Calculated properties

[r²SCAN] tetragonal CdRhZr4 (P4/mmm): heat of formation = -0.4 eV atom⁻¹
[HSEsol] Pb7CdAl16Te32 (I422): heat of formation = -0.5 eV atom⁻¹
[r²SCAN] trigonal Ru2Sc3Li (P-3m1): heat of formation = -0.4 eV atom⁻¹
[r²SCAN] tetragonal Al4CoAm2Ge2 (I4/mmm): heat of formation = -0.6 eV atom⁻¹